Calculated properties

1. tungsten (W) (space group Im-3m, No. 229), ordered alloy with V substituting for 1 of 16 W atoms, W15V (Pm-3m), neutral cell, [100] uniaxial tension with lateral and shear stresses relaxed: r²SCAN relative change in volume ΔV/V0 under 1% tensile strain 0.5 %, relative change in volume ΔV/V0 under 2.5% tensile strain 1.2 %, relative change in volume ΔV/V0 under 5% tensile strain 2.3 %, relative change in volume ΔV/V0 under 7.5% tensile strain 3.3 %, relative change in volume ΔV/V0 under 10% tensile strain 4.2 %, relative change in volume ΔV/V0 under 12.5% tensile strain 4.8 %
2. niobium nitride (NbN) (space group Fm-3m, No. 225), pulled along [111] under a steady isostatic pressure of 8 GPa, otherwise free to deform, stress and strain zeroed after pressurization: r²SCAN (remark: in r2SCAN the structure is unstable, or nearly so, even before it's strained) relative change in volume ΔV/V0 under 1% tensile strain 0.2 %, relative change in volume ΔV/V0 under 2.5% tensile strain 0.4 %, relative change in volume ΔV/V0 under 5% tensile strain 1.0 %, relative change in volume ΔV/V0 under 7.5% tensile strain 1.5 %, relative change in volume ΔV/V0 under 10% tensile strain 1.9 %, relative change in volume ΔV/V0 under 10.6% tensile strain 2.0 %